Computed values

Formula	Space group	System	Method	Remark	Result
bare (0001)-oriented Ru	-	loss peak (mostly the scissor of NH2 bonded to two Ru) in the infrared difference spectrum (after less before, reacting groups only, field normal to the surface, 20 cm-1 line width) of the step NH2* → NH* + H* (earlier: NH2 is adsorbed alone), 1.0 nm² cell	r2SCAN+rVV10	such values missed their lab check in r2SCAN+rVV10; the product may have lower forms	harmonic normal-mode frequency 1548 cm-1
4H-SiC	P63mc	Si_C–Mg_Si, 4H polytype, charge -1, C3v symmetry, local vibrational mode: the highest of 4, mostly of atoms other than the defect's Mg, 2-fold degenerate	HSE06 at r2SCAN's lattice	may lie within the host's longitudinal optical band	mode frequency (harmonic) 975 cm-1
bare (111)-oriented Rh	-	band of the scissor of CH2 bonded to C and Zn (one mode per cell) at the reacting site after the step ZnEt2 → ZnEt* + Et*, 1.0 nm² cell	r2SCAN+rVV10	such values missed their lab check in r2SCAN+rVV10; the product may have lower forms	harmonic normal-mode frequency 1436 cm-1
C	Fd-3m	interstitial C, charge -2, Cs symmetry, local vibrational mode: the 3rd highest of 3 found about its light atoms	RPBE at r2SCAN's lattice	the structure may be metastable in r2SCAN	mode frequency (harmonic) 1455 cm-1
hydroxylated α-Al2O3(0001), with 15.3 bridging OH per nm²	-	band of the O-H stretch of hydrogen-bonded OH bonded to two Al (the lower in wavenumber of 2 such; one mode per cell) at the reacting site before the step O-SiMe3* + AlMe3 → O-AlMe2* + SiMe4 (earlier: SiMe3(NMe2) binds at O-H and loses NMe2 as HNMe2), 1.4 nm² cell	rev-vdW-DF2	such values missed their lab check in r2SCAN+rVV10	harmonic normal-mode frequency 3441 cm-1
Si(110) slab with H atoms on the remaining surface sites	-	band of the scissor of PH2 bonded to Ge (one mode per cell) at the reacting site after the step PH3(g) → PH2* + H* (at two bonded surface atoms (bare Ge and bare Ge)), 1.3 nm² cell	r2SCAN+rVV10	the product may have lower forms	harmonic normal-mode frequency 1081 cm-1; harmonic wavenumber ν̃ of the deuterated analogue (D instead of H) 775 cm-1
bixbyite In2O3(111) hydroxylated to 3.4 bridging OH groups per nm²	-	band of the skeletal bend at Mo bonded to Cl and three O (mixed with the skeletal bend at In bonded to six O; In-O stretch of O bonded to In and Mo; 2 modes per cell) at the reacting site after the step O-H* + MoO2Cl2 → O-MoO2Cl* + HCl, 1.8 nm² cell	PBEsol	such values missed their lab check in r2SCAN+rVV10; noisy force constants; the product may have lower forms	harmonic freq. (intensity-weighted avg.) 328 cm-1
monoclinic HfO2	P21/c	Si on Hf's site next to Si on Hf's site, charge +1, C1 symmetry, local vibrational mode: the 2nd highest of 2, mainly a stretch of O-Si	HSE06 at r2SCAN's lattice	its lab check passed, but had no case like this	harmonic mode frequency ω (96-site supercell, Brillouin zone sampled at one point) 880 cm-1
molybdenite (MoS2)	P63/mmc	Ti_Mo–O_S, 2H polytype, at the measured lattice, charge 0, Cs symmetry, local vibrational mode: the 2nd highest of 4	r2SCAN	may lie within the host's longitudinal optical band	mode frequency (harmonic) 492 cm-1
clean ZnO(10-10) (wurtzite)	-	band of the Zn-O stretch of O bonded to Hf and three Zn (mixed with the motion of the slab's own bonds; one mode per cell) at the reacting site after the step HfCl4 → HfCl3* + Cl*, 1.3 nm² cell	rev-vdW-DF2	such values missed their lab check in r2SCAN+rVV10; the product may have lower forms; less sure, as it couples to atoms that were held	harmonic normal-mode frequency 435 cm-1
β-Si3N4(0001) (OH: 6.0 nm⁻², NH: 6.0 nm⁻²)	-	band of the Si-O stretch of O bonded to Hf and Si (mixed with the Hf-O stretch of O bonded to Hf and Si; one mode per cell) at the reacting site after the step O-H* + HfCl4 → O-HfCl3* + HCl, 1.5 nm² cell	HSE06-D3(BJ)	such values missed their lab check in r2SCAN+rVV10; the product may have lower forms	harmonic normal-mode frequency 1029 cm-1
(101)-oriented alpha-cristobalite SiO2 with 4.9 Q3 Si-OH surface sites per nm²	-	band of the O-H stretch of hydrogen-bonded OH bonded to Si (one mode per cell) at the reacting site after the step O-HfCl2(OH)* + H2O → O-HfCl(OH)2* + HCl (earlier: HfCl4 binds at O-H and loses Cl as HCl, then H2O replaces the grafted group's Cl with OH, releasing HCl), 1.6 nm² cell	PBEsol	such values missed their lab check in r2SCAN+rVV10; the product may have lower forms	harmonic normal-mode frequency 3094 cm-1